Within r²SCAN, SrCu2O2 in I41/amd (+1% biaxial strain in the (110) plane) is found to have a calculated E_g^dir of 2.062 eV. Experimentally, unstrained SrCu2O2 (I41/amd) has a band gap of 3.3 eV (298 K).
Within GW (G0W0 from r2SCAN), CdMgC2N4 in R-3m (keeping the MgZnC2N4 lattice) is found to have a calculated E_g^dir of 5.377 eV.
Within evGW0@PBEsol, Pb3CdSe4 in Amm2 is found to have a calculated E_g^dir of 1.010 eV and a median energy of optical excitations of 3.187 eV.
NiBaO3 in P63mc ((10-10)-plane biaxial strain: +1%) was studied in r²SCAN, where its calculated E_g^dir equals 1.663 eV.
ZnPb2STe2 in I4/mmm was studied in TASK, where its calculated E_g^dir equals 1.952 eV.
Within LC-ωPBE, Ba4Ta2O9 in P63/m (+2.4% uniaxial strain along [1-100]) is found to have a calculated E_g^dir of 11.04 eV.
C4H6Cl10Ge4 in P-1 (ε_[010] = -1%, uniaxial) was studied in DFT-LDA, where its calculated E_g^dir equals 4.008 eV.
Within GGA-PBEsol, ZnCu2O4 in I41/a is found to have a calculated E_g^dir of 0.666 eV.